Calculated properties

C (Fd-3m, #227), Pt_C defect, charge -1, spin 3/2, about Td symmetry, nucleus: C with 4 C at 1.49 to 1.56 Å, 2.59 Å from the atom with the most spin, mean of 12 alike
functional: DD-PBE0 on HSE06 geometries
A_iso(¹³C): -1.28 MHz
dipolar part of the ¹³C hyperfine interaction, (A∥ − A_iso)/2: 0.48 MHz
net spin within the atom's Voronoi cell: 0.017 electrons